r²SCAN gives Ga2Al3P5 in R3m an a of 3.864 Å and a lattice parameter c of 47.30 Å.

HSE12s gives a neutral Ar interstitial in Ti8PdSi2Sb4 in C2 (30-atom cell) a near-Fermi-level density of states (DOS, window half-width ≈ 0.4 eV) of 0.563 states/eV per atom.

GGA-PBEsol predicts that the (11-20) facet of Ga5N2P2Sb in R3m, rhombohedral (5.5 Å film) (remark: doubtful: the gap is so narrow that the bands may be crossed or inverted) has a computed lowest direct bandgap of 0.042 eV.

PET-OMat-S (machine-learned potential) predicts that the (001) facet of LaRhSn2 in Cmcm, orthorhombic (9.2 Å film) has a surface energy γ of 0.84 J/m².

HSE gives ScTiP in P4/nmm a near-Fermi-level density of states (DOS, window half-width ≈ 0.4 eV) of 0.588 states/eV per atom.

HSE gives InSb2O4Br in P4/mmm, tetragonal a computed largest energy gap near the Fermi level of 1.852 eV and a computed energy gap between occupied and unoccupied states of 1.852 eV.

GGA-PBEsol gives Na2Li2SrP2 in R-3m, rhombohedral a c33 of 58.07 GPa, a c44 of 27.50 GPa, a Hill-averaged Poisson ratio of 0.185, a polycrystalline longitudinal sound velocity of 5.613 km s⁻¹, a shear sound speed (polycrystalline) of 3.489 km s⁻¹ and an elastic Debye temperature θD of 418.8 K.

HSE gives the (001) facet of NbW2Mo8 in C2/m, monoclinic (11.9 Å film) a near-Fermi-level density of states (DOS, window half-width ≈ 0.2 eV) of 0.492 states/eV per atom.

GGA-PBEsol gives PtPd2Tl in P4/mmm, tetragonal a computed bandgap energy of 0.00 eV.

SOGGA gives a neutral Vac_Ga center in In2GaAlN4 in P-42m, tetragonal (32-atom cell) a computed largest energy gap near the Fermi level of 0.465 eV and a computed energy gap between occupied and unoccupied states of 0.118 eV.

r²SCAN gives a neutral Yb_Al center (14-fold site) in YbCu4Al8 in Immm, orthorhombic (26-atom cell, from the pure elements) an E_form of 0.95 eV.

In the lab, undoped SrHfO3 (cubic perovskite, Pm-3m) shows a band gap of 6.1 eV. CAM-B3LYP gives Ti substituting for Hf in tetragonal SrHfO3 in I4/mcm (1 in 6) a computed largest energy gap near the Fermi level of 7.684 eV and a computed energy gap between occupied and unoccupied states of 7.684 eV.